Langmuir–Hinshelwood step Zn(C2H5)2F* + MoF5* → Mo(C2H5)F5* + Zn(C2H5)F* on Mo(110) by r²SCAN+rVV10//rev-vdW-DF2 (remark: the same calculation in rev-vdW-DF2 missed its lab check; a bond is so stretched that an adsorbate may be little more than its pieces; the barrier may be far too high, as the path may not begin at the reactant's lowest pose; only an estimate, as no saddle converged; a reactant or product has no intact minimum) => activation barrier from the separately adsorbed reactants 1.04 eV
reaction Ru(acac)3* + O* → Ru(acac)2* + CH3C(O)2CHC(CH3)O* on Ru(10-15), acac: acetylacetonate by rev-vdW-DF2 (remark: this method missed its lab check; the saddle is only one stage's, and another may be higher; the barrier may be far too high, as the path may not begin at the reactant's lowest pose; DFT didn't follow the whole path) => activation barrier from the separately adsorbed reactants 2.12 eV
surface step CH3CNCH* + O* → CH2CNCH* + OH* on the (111) face of iridium by optB88-vdW//rev-vdW-DF2 (remark: the same calculation in rev-vdW-DF2 missed its lab check) => activation barrier from the separately adsorbed reactants 1.13 eV
the reaction Rh(CH2CHCH2)3* + H* → Rh(CH2CHCH2)2* + CH3CHCH2* on Rh(211) by r²SCAN+rVV10//rev-vdW-DF2 (remark: the same calculation in rev-vdW-DF2 missed its lab check; the saddle is only one stage's, and another may be higher; DFT didn't follow the whole path; the slab's lower magnetic state isn't used) => activation barrier from the separately adsorbed reactants 1.14 eV
surface step Co(CH2CHCH2)* + O* → Co(CH2CHCH)* + OH* on the (0001) face of cobalt by RPBE//rev-vdW-DF2 => activation barrier from the separately adsorbed reactants 1.12 eV
reaction Mo(Cp)* + H* → Mo* + CpH* on Si-terminated tetragonal MoSi2(112) by optB88-vdW//rev-vdW-DF2 (remark: the same calculation in rev-vdW-DF2 missed its lab check; the saddle is only one stage's, and another may be higher; a much lower path may exist; DFT didn't follow the whole path) => activation barrier from the separately adsorbed reactants 2.92 eV